Calculated properties

At the PBEsol level, Sc2InAl2N5 in C2/m shows an energy relative to the Imm2 order with 37% unlike pairs of -0.767 meV/atom.